Computed values

compound; system; method; remark; result
Cl-atom loss on electron ionization of gaseous MnCl2 (products: MnCl⁺ + Cl + 2 e⁻); -; ωB97M-V//ωB97X-D3(BJ); not checked against measurements; thermodynamic threshold energy at 0 K 12.36 eV
α-cristobalite SiO2(101) with 4.9 single Si-OH groups per nm²; reaction O-H* + Si(nPr)(OMe)3 → O-Si(OMe)3* + C3H8 (first ligand exchange), 1.63 nm² cell; r²SCAN+rVV10; -; "R(H-C) in the transition-state geometry, new bond 1.34 Å; R(Si-O) in the transition-state geometry, new bond 1.89 Å; TS bond length of the O–H bond that is cleaved 1.25 Å; TS bond length of the Si–C bond that is cleaved 2.09 Å; lower bound on the magnitude of the imaginary frequency at the transition state 1069 1/cm"